Simulation summary

According to GGA-PBEsol, platinum atoms randomly occupying nickel lattice sites in AlNi (Pm-3m, No. 221) (concentration 12% on the nickel sublattice, 6.1 per 100 sites overall) has a shortest distance from Pt to the nearest Pt of 2.89 Å, a shortest distance from Pt to the nearest Ni of 2.81 Å, a shortest distance from Pt to the nearest Al of 2.51 Å, a shortest distance from Ni to the nearest Ni of 2.79 Å, a shortest distance from Ni to the nearest Al of 2.42 Å and a shortest distance from Al to the nearest Al of 2.71 Å.